When the gas-phase reaction TaHI4 + H2 → TaH2I3 + HI is calculated with ωB97M-V//ωB97X-D3(BJ) (remark: this method missed its lab check on activation energies), the enthalpy barrier at 298 K with respect to the free reactants on the singlet potential energy surface is 117.5 kJ/mol. We ran CCSD(T)//ωB97X-D3(BJ) on the gas-phase ion-pair formation e⁻ + SnF4(PH3) → SnF4⁻ + PH3⁺ + e⁻ (remark: not checked against measurements) and found that its thermodynamic threshold energy at 0 K is 7.99 eV. We ran r2SCAN+rVV10 on an O vacancy near the interface of amorphous Al2O3 on amorphous SiO2 (5.2 Å into the amorphous Al2O3 from interface 1, total charge 0, reaction: among the atoms of the O vacancy + H2, a step that breaks Al-O, Al-H, Al-H, Al-O, Al-H and Al-O and forms Al-O, Al-O, Al-O and Al-H) (remark: one path at one site in one model; the products have a lower arrangement; the end differs between HSE06 and r2SCAN; not checked against measurements) and found that its reaction energy (negative = exothermic) is 0.62 eV. When the reaction Rh(hfac)(CO)2* → Rh(CO)2* + hfac* on Rh(111) precovered with 10.2 Si per nm² (1.57 nm² cell, hfac: hexafluoroacetylacetonate) is calculated with harmonic transition-state theory on rev-vdW-DF2 (remark: this method missed its lab check on clean surfaces' barriers; the surface itself rearranges; may be too fast, as any rise to the separated fragments isn't counted), the log₁₀ of the forward rate constant k_f (s⁻¹) at 200 °C is 10.7, the log₁₀ of the forward rate constant k_f (s⁻¹) at 300 °C is 11.2 and the log₁₀ of the forward rate constant k_f (s⁻¹) at 400 °C is 11.5. When the 96 O atoms in amorphous In-Ga-Zn oxide (In:Ga:Zn = 5:1:3) (defect-free, quenched sample 6) is calculated with r2SCAN meta-GGA (remark: not checked against measurements; a learned potential made the glass), the average initial-state O 1s binding energy shift of the 3 atoms bonded to 2 In and 1 Ga, relative to the average over all O atoms is 0.09 eV, the mean initial-state O 1s BE shift from the all-site mean for the 4 sites with 2 In, 1 Ga and 1 Zn nearest neighbours is 0.17 eV, the average initial-state O 1s binding energy shift of the 6 atoms bonded to 2 In and 1 Zn, relative to the average over all O atoms is -0.25 eV, the average initial-state O 1s binding energy shift of the 16 atoms bonded to 2 In and 2 Zn, relative to the average over all O atoms is 0.02 eV, the O 1s XPS binding energy shift from the all-O average (initial-state approximation, mean of the 7 sites coordinated to 3 In) is -0.35 eV and the average initial-state O 1s binding energy shift of the 6 atoms bonded to 3 In and 1 Ga, relative to the average over all O atoms is 0.06 eV. We ran r2SCAN-D4/SMD//B3LYP-D4 on the aqueous cleavage of the Si-N bond of Si(NH2)2F-NHSiH3 (a cluster model of silicon nitride) by H2PO4⁻ (3 further explicit waters, etchant at 1 mol/L, associative path) (remark: this method missed its lab check; no saddle was found, so a constrained structure stands in for it) and found that its relative Gibbs energy of TS3 (Si-N scission, 25 °C, separated reactants = 0) is 9.1 kJ/mol. When the reaction N-H* + Hf(NEtMe)4 → N-Hf(NEtMe)3* + HNEtMe (first ligand exchange) on TiN(111) surface with every next-layer N site occupied by NH (0.93 nm² cell) is calculated with rev-vdW-DF2//r2SCAN+rVV10 (remark: r2SCAN+rVV10 missed its lab check on barriers; crowded by its periodic images), the surface reaction barrier from the adsorbed reactant, E_act is 1.15 eV, the transition state energy with respect to the isolated reactants is 0.11 eV and the reverse activation barrier measured from the adsorbed final state is 0.05 eV. We ran HSE06 hybrid DFT on Ir in an interstitial position in β-Si3N4 (charge -2, spin 1/2, about C3h symmetry, nucleus: N with 3 Si at 1.73 to 1.75 Å, 5.42 Å from the atom with the most spin, mean of 6 alike) (remark: this charge is never the stable one) and found that its ¹⁴N HFC principal value A_ii (lowest in magnitude) is 0.70 MHz, its ¹⁴N A-tensor eigenvalue of intermediate magnitude is 0.72 MHz, its A(¹⁴N) principal value (largest in magnitude) is 1.00 MHz and its core-polarization contribution to the ¹⁴N isotropic hyperfine coupling constant is -0.05 MHz. We ran r2SCAN meta-GGA on an H atom (neighbours Ga at 1.58 Å (which has 3 O), Ga at 1.89 Å (4 O), In at 2.42 Å (4 O); nearest O at 2.51 and 2.63 Å) at an O vacancy holding one H (charge 0; as H on metal; the missing O was bonded to 1 In and 3 Ga; nearest metals Ga at 1.4 Å, Ga at 2.2 Å, In at 2.3 Å, Ga at 2.7 Å and Ga at 3.3 Å) in amorphous ternary oxide containing indium and gallium in a mole ratio of 1 to 2 (remark: not checked against measurements; a learned potential made the glass; it may ionize in a larger cell; this form is never the stable one in HSE06) and found that its isotropic hyperfine coupling a_iso(¹H) is 11.2 MHz, its smallest-magnitude principal value of the ¹H hyperfine tensor is 0.0 MHz, its intermediate-magnitude principal value of the ¹H hyperfine tensor is -0.7 MHz and its largest-magnitude eigenvalue of the ¹H hyperfine matrix is 34.5 MHz. When a C atom (in C6H18HfN3; bonded to 3 H and N; C-N 1.47 Å; one of 5 alike) of the adsorbed product of the step Hf(NMe2)4 → Hf(NMe2)3* + NMe2* on bare Mo(110) (coverage 0.89 per nm²) is calculated with PBEsol ΔSCF on r2SCAN+rVV10 geometries (remark: not checked against measurements; the product may have lower forms), the core-level C 1s binding-energy shift (relative to C bonded to 3 H and N in gaseous Hf(NMe2)4, a mean over 8 such atoms, after adding the adsorbate-free surface's work function) is -0.63 eV. We ran r2SCAN+rVV10//rev-vdW-DF2 on the reaction Hf(NH2)CpCl* → Hf(HCl)Cp(NH)* on Hf/N-terminated HfN(100) (remark: the same calculation in rev-vdW-DF2 missed its lab check; the path's real top is probably higher; probably too high; only an estimate, as no saddle converged; the top lies below the separated reactants or products) and found that its activation barrier relative to the adsorbed reactant is 2.95 eV. We ran RPBE on r2SCAN geometries on Fe diffusion by exchange with a vacancy in TiC (space group Fm-3m, no. 225) (on C's site, paired with a vacancy of C) (remark: not checked against measurements; a lower path may be missing; activation energies built on it missed their lab check) and found that its 3D migration barrier is 1.80 eV and its maximum saddle-point energy of the dopant-moving jumps, with the lowest dopant–vacancy pair as zero is 1.80 eV. When Sn on Ru's site in amorphous Ru50Zr50 (mean over sites) is calculated with r2SCAN meta-GGA (remark: a learned potential made the glass), the Bader charge on the Sn atom is -0.72 e, the Sn Bader volume is 23.2 Å3, the magnetic moment of Sn is 0 μ_B and the d_NN of Sn is 2.71 Å. When the reaction Si-N + HBr → Si-Br + H-N of one molecule with one Si-N bond in a-SiOCN (11 at.% H, Si40O40N18C10H14 supercell) (at one 1.78 Å bond picked as typical, with the attacked Si bonded to 1 O, 2 N and 1 C, and the leaving N to 3 Si at angles of 109° and 126° to the bond) is calculated with r2SCAN+rVV10 (remark: the glass is a bond-switching model; the attacked bond doesn't fully break), the calculated supercell bandgap at the Γ point in the transition state is 3.99 eV and the calculated E_g (supercell, Γ, product state) is 3.88 eV. When an In atom (with a share of the trapped electrons; neighbours O at 2.09, 2.11, 2.16 and 2.56 Å; nearest metal In at 2.79 Å; 4.7 Å from the defect) at interstitial H (charge -1; as a hydroxyl; nearest metals Ga at 2.6 Å, In at 2.7 Å, In at 2.9 Å, In at 2.9 Å and Ga at 2.9 Å) in amorphous In-Ga oxide (In:Ga = 1:1) is calculated with r2SCAN meta-GGA (remark: such values missed their lab check, which had only other elements; a learned potential made the glass; metals trap two of the electrons, and in HSE06 such forms are almost never as stable as charge +1), the ¹¹⁵In NMR quadrupolar coupling parameter C_Q is 135 MHz and the quadrupole asymmetry parameter η is 0.43. We ran harmonic transition-state theory on RPBE//rev-vdW-DF2 on the reaction Zr(cyclo[C(CH3)CHCCHCH])(MeCp)* → Zr(MeCp)* + cyclo[C(CH3)CHCCHCH]* on Al-terminated D023-ZrAl3(110) (remark: an adsorbate's ring lies on the surface, and has nearly left its metal; the saddle has no imaginary mode on a rigid slab; the barrier may be too low, as DFT didn't follow the whole path; DFT didn't follow the whole path) and found that its log₁₀ of the forward rate constant k_f (s⁻¹) at 200 °C is 3.8, its log₁₀ of the forward rate constant k_f (s⁻¹) at 300 °C is 5.5 and its log₁₀ of the forward rate constant k_f (s⁻¹) at 400 °C is 6.6. When cleavage through a sheet of Te on Ru sites in the (0001) plane of Ru (space group P63/mmc) (3.95 Te per nm² or 1 per 4 primitive cells of the plane, neutral cell, cut between atomic planes 2.13 Å apart, with Te in the crystal before cleaving) is calculated with r2SCAN meta-GGA, the Bader charge on Te is 0.33 e, the shortest tellurium-ruthenium distance is 2.704 Å and the elongation along the sheet normal is 0.11 Å. When a Si-for-As substitution next to Li in an interstitial position in GaAs (charge 0, atom: Si with 4 Ga at 2.38 to 2.42 Å and 1 Li at 2.46 Å, part of the defect) is calculated with HSE06 ΔSCF on r2SCAN geometries (remark: such values missed their lab check; one k-point can split like atoms by about 0.3 eV; the frozen core may make Si's shifts 10 to 20% too large), the Si 2p core-level binding energy shift relative to substitutional Si on the Ga site in charge state +1 is -2.62 eV. We ran rev-vdW-DF2 on AlCp adsorbed on Al/Cu-terminated η2-CuAl(001) (axes b < c < a) and found that its adsorption zero-point energy difference, adsorbed minus free state is 0.02 eV, its q_Bader(ads) is 0.06 e, its change in work function due to adsorption of one adsorbate per 1.23 nm² is -0.09 eV and its highest unscaled harmonic adsorbate frequency ω_max is 3154 1/cm. We ran r2SCAN on r2SCAN+rVV10 geometries on a C atom (in C5H3F6O2; bonded to 2 C and O) of reacted hexafluoroacetylacetone (enol) (turned into C5H3F6O2 (with H from the slab, on Si)) on hydrogen-terminated silicon (110) with one hydrogen atom on each outermost silicon atom (coverage 0.80 per nm²) (remark: other products may be lower; less sure, as electrons probably drifted into a level that the hole pulls down) and found that its Bader charge on C in the core-hole state, including the charge of the hole is -0.53 e and its Bader electron gain ΔN of the adsorbate in response to core ionization (overestimates the transferred charge) is 0.13. We ran RPBE on r2SCAN geometries on a Mg-for-Zr substitution in ZrB2 (space group P6/mmm, no. 191) (rich limits set by the pure elements or spontaneous vacancies, ignoring other compounds) (remark: not checked against measurements; may not be converged with the cell's size) and found that its dissolution energy of Mg from bulk Mg (Zr-rich) is 2.71 eV and its dissolution energy of Mg from bulk Mg (B-rich) is -0.27 eV. When water attack on cluster-modeled HfO2 (Hf(OH)3-OHf(OH)3) with Hf-O bond rupture in aqueous solution (1 further explicit water, in pure water, hydrolysis) is calculated with ωB97M-V/C-PCM//B3LYP-D4 (remark: this method missed its lab check; the change with temperature is unreliable; the metal has fewer neighbors than in many solids, so may react far more easily than its film; the metal may hold too few waters; ωB97M-V's barriers on metals are below measured ones; forms with a further bridge, which can be much lower, were left out), the common logarithm of the transition-state theory (TST) rate per bond per second in pure water at 80 °C is 3.0 and the common logarithm of the transition-state theory (TST) rate per bond per second in pure water at 160 °C is 4.9. When an In atom (neighbours O at 2.12, 2.14, 2.15, 2.18, 2.30 and 2.33 Å; nearest metal Zn at 2.93 Å; 3.96 Å from the defect) at an O vacancy (charge +2; the missing O was bonded to 4 In; nearest metals In at 2.1 Å, In at 2.2 Å, In at 2.5 Å, In at 2.7 Å and In at 3.0 Å) in amorphous phase of In-Ga-Zn-O with 10:1:1 cation stoichiometry is calculated with LAK ΔSCF on r2SCAN geometries (remark: not checked against measurements; a learned potential made the glass; includes a lasting rearrangement of the glass; without the cell's charged background, about 0.2 eV higher per unit of positive charge), the In 3d chemical shift in binding energy, referenced to the average of all In sites in the defect-free film is -0.20 eV. When an Al-for-Si substitution next to a Sn-for-Si substitution in α-quartz SiO2 (space group P3221, no. 154) (net spin 1 μB at charge 0 and 0 μB at charge -1) is calculated with DD-r2SCAN (remark: the pair isn't bound at some charges; such values missed their lab check), the E_em for electron capture at q = 0 (vertical, if radiative) is 5.71 eV, the vertical photoionization energy for electron emission from charge state -1 is 8.72 eV, the vertical PL energy, valence band hole captured by the defect at q = -1 is 1.86 eV and the vertical photoionisation energy for hole release from charge state 0 is 4.87 eV. We ran r2SCAN-D4/SMD//B3LYP-D4 with no outer waters on the aqueous conversion of [Ce(C4H5NO4)(H2O)6]⁺ (tricapped trigonal prismatic, doublet, ligand bound by 1 amine N and 2 carboxyl O) to [Ce(C4H6NO4)(OH)(H2O)5]⁺ (square antiprismatic, doublet, ligand bound by 2 carboxyl O, protonated at amine N) (balanced by liquid water; ligand, in any protonation state: iminodiacetate) (remark: not checked against measurements; a structure keeps a stray imaginary mode; Ce's f orbital was held fixed, which can move it by several kJ/mol) and found that its standard ΔG at 25 °C is 20.1 kJ/mol. We ran r2SCAN+rVV10 on zb-Zn0.67Mg0.33O:In with In on 4.17% of cation sites and compensating cation vacancies on 2.08% (stress-free, one quasi-random Zn29Mg16In2O48 cell) (remark: not checked against measurements) and found that its energy relative to the wurtzite phase is 41.3 meV per formula unit. We ran PBE0-D3(BJ)//ωB97X-D3(BJ) on the product complex of the gas-phase ligand exchange MoCp2Cl2 + Si2H6 → MoHCp2Cl + SiH3SiH2Cl (singlet) (remark: not checked against measurements) and found that its H − H(separated reactants) at 298 K is -71.1 kJ/mol. We ran rev-vdW-DF2 on solid Ti2(C8H14NO2)2(OiPr)6 (C8H14NO2 has SMILES COCCN=C(C)C=C(C)[O-]) (molecular crystal, space group P-1, 1 formula unit per primitive cell, hypothetical packing copied from the Zr analogue) (remark: this method missed its lab check on differences between like compounds; melting and decomposition are ignored; this method overstates metal-organics' vapor pressures, on average over tenfold; a very soft mode may overstate the entropy and pressure; this functional's sublimation energies depend on the pseudopotentials) and found that its log10 of the vapor pressure in Pa at 0 °C is -2.6, its log10 of the vapor pressure in Pa at 25 °C is -0.4, its log10 of the vapor pressure in Pa at 50 °C is 1.4, its log10 of the vapor pressure in Pa at 100 °C is 4.2 and its subl. temp. (VP = 1 mmHg) is 335 K. When a Ge-for-Se substitution in MgZn7Se8 (space group F-43m, no. 216) (an ordered alloy, on the 16e site with 4 Zn neighbours at a mean 2.47 Å) is calculated with HSE06 hybrid DFT, the no-phonon line energy for hole trapping by the defect in charge state -1 is 1.39 eV, the Franck-Condon shift d_FC for capture of a hole by a center of charge -1 is 0.42 eV, the mean phonon energy ħω for hole capture at q = -1 is 23 meV, the lower bound to the Huang-Rhys S factor for hole capture at a centre in charge state -1 is 18.3, the classical hole capture barrier (q = -1) is 0.57 eV and the emission peak energy for radiative hole capture in charge state -1 is 0.97 eV. We ran HSE06 on r2SCAN geometries on an O atom (bonded to 1 In and 2 Ga; 2.55 Å from the defect) at interstitial H (charge -1; as H on metal; nearest metals In at 1.9 Å, In at 1.9 Å, Ga at 3.2 Å, Ga at 3.3 Å and Ga at 3.3 Å) in amorphous phase of In-Ga-Zn-O with 3:1:1 cation stoichiometry (remark: such values missed their lab check; a learned potential made the glass; usually not the lowest form at this charge) and found that its oxygen-17 quadrupolar coupling C_Q is 4.01 MHz. We ran HSE06-D3(BJ)//r2SCAN+rVV10 on the etch step (*Ge)2(*GeH)Ge• + NF3(g) → (*Ge)2(*GeH)GeF + NF2(g) (the dangling bond taking F from NF3) on Ge(100)-2×1 with the dangling bond of every dimer atom saturated by one H (1.28 nm² cell) (remark: its k-points omit Γ, so the gap may be too wide) and found that its calculated thin-slab energy gap before the reaction step, taking surface states into account is 1.09 eV, its highest occupied level of the slab relative to the vacuum level before reaction is -5.11 eV, its pre-reaction lowest unoccupied energy level of the slab with respect to vacuum is -4.02 eV, its calculated electronic gap of the thin slab model at the TS geometry, counting surface states is 1.05 eV, its calculated E_g (thin slab with surface states, after the step, any gaseous product desorbed) is 1.75 eV and its vacuum-aligned highest occupied level of the product slab, free of gaseous products is -5.42 eV. When the reaction AsH2* → AsH* + H* (decomposition of an adsorbed fragment; the group's H moves to a surface P atom that is three or more bonds from its site) at two bonded surface atoms (In-AsH2 and P-H) on otherwise adsorbate-free InP(110) surface (1.47 nm² cell) is calculated with transition-state theory on ωB97M-V//r2SCAN+rVV10 (remark: r2SCAN+rVV10 missed its lab check on barriers), the log k (base 10, s⁻¹), 400 °C is -0.2, the log k (base 10, s⁻¹), 550 °C is 2.0 and the log k (base 10, s⁻¹), 700 °C is 3.5.